## monoclinic HfO2 in P21/c, interstitial B, charge 0, spin 1/2, about C1 symmetry
DD-PBE0 on HSE06 geometries results
remark: this charge is never the stable one
spin population summed over all B atoms: 0.41 electrons
spin population summed over all Hf atoms: 0.28 electrons
spin population summed over all O atoms: 0.30 electrons

## hexagonal boron nitride, point defect C_N, at the measured lattice, charge 0, spin 1/2, about D3h symmetry
DD-PBE0 on HSE06 geometries results
spin population summed over all B atoms: 0.15 electrons
spin population summed over all C atoms: 0.62 electrons
spin population summed over all N atoms: 0.23 electrons

## α-quartz silicon dioxide in #154, nearest-neighbor F_i–B_Si pair, charge -1, spin 1/2, about C1 symmetry
HSE results
spin population summed over all B atoms: 0.00 electrons
spin population summed over all F atoms: 0.00 electrons
spin population summed over all O atoms: 1.02 electrons
spin population summed over all Si atoms: -0.03 electrons

## α-quartz GeO2 in P3121, B on Ge's site, charge 0, spin 1/2, about C1 symmetry
r²SCAN on HSE06 geometries results
spin population summed over all B atoms: 0.00 electrons
spin population summed over all Ge atoms: -0.01 electrons
spin population summed over all O atoms: 1.01 electrons